According to r²SCAN, a Zn atom (bonded to 4 O; 2.83 Å from the defect) at interstitial H (charge +1; as a hydroxyl; nearest metals Zn at 2.3 Å, In at 2.5 Å, Zn at 2.8 Å, In at 2.9 Å and Zn at 3.1 Å) in melt-quenched amorphous InGaZnO<sub>4</sub> (quench rate 270 K/ps) (remark: not checked against measurements; a learned potential made the glass; without the cell's charged background, about 0.2 eV higher per unit of positive charge; with the core hole its sign may differ) has an initial-state zinc 1s core-electron binding energy minus its mean value in the film without defects of 0.29 eV and a Zn 1s BE shift (initial state only, same atom, defective minus pristine) of 0.20 eV.